Task: estimate the r²SCAN result for NiV (space group P2_1/m, monoclinic).
Answer: shortest distance from V to its first shell of neighbours 2.441 Å and longest distance from V to its first shell of neighbours 2.768 Å

Q: What does HSE give for Ca5O6V (space group C2/m, monoclinic) (remark: not the ground state)?
A: The shortest distance from V to its first shell of neighbours is 2.273 Å and the longest distance from V to its first shell of neighbours is 2.284 Å.